Simulation summary

4H-SiC (P63mc), Be on C's site, 4H polytype, quasi-cubic (k) C site, charge -2, no free-carrier scattering, 1e20 defects/cm³; HSE06 (partly with r2SCAN force constants) + T-matrix and Boltzmann transport (remark: the same calculation in r2SCAN missed its lab check on dopants that give free carriers; the change in the bonds probably reaches beyond the atoms calculated); mode-averaged phonon scattering rate at 2 THz due solely to defect-induced mass disorder 0.00079 ns⁻¹; mode-averaged phonon scattering rate at 3 THz due solely to defect-induced mass disorder 0.0040 ns⁻¹; mode-averaged phonon scattering rate at 4 THz due solely to defect-induced mass disorder 0.013 ns⁻¹; mode-averaged phonon scattering rate at 6 THz due solely to defect-induced mass disorder 0.071 ns⁻¹; mode-averaged phonon scattering rate at 8 THz due solely to defect-induced mass disorder 0.28 ns⁻¹; mode-averaged phonon scattering rate at 12 THz due solely to defect-induced mass disorder 0.51 ns⁻¹